First-principles data

Hf2TiS5Se, neutral S vacancy (site 3 of 5) in a sheet, 27-atom cell / v2-sregTM / E_vac − E_F: 5.13 eV
BaPd2Al5 (Immm, no. 71), (010)-oriented surface, d_slab = 11.0 Å / r2SCAN / E_vac − E_F: 3.47 eV